Computed values

| Compound | Symmetry | System | Method | Remark | Result |
|---|---|---|---|---|---|
| GaInAs2(100) | Pmn21, no. 31 | slab thickness = 4.2 Å | HSEsol | - | IP 5.65 eV |
| Mg6As2BiSb | Fmm2, no. 42 | neutral As monovacancy, 30 atoms per supercell, pure elements as reference | r2SCAN+D4 | doubtful: it includes the strain energy of another functional's geometry | defect formation enthalpy ΔH_f 3.79 eV |
| Ni3CoSi2(010) | P21/m, no. 11 | slab thickness = 5.5 Å | MACE-MPA-0 (machine-learned potential) | - | γ_surf 2.16 J/m² |
| VTaC | P3m1, no. 156 | - | GGA-PBEsol | - | electronic density of states near the Fermi level (within about 0.4 eV) 0.511 states/eV per atom |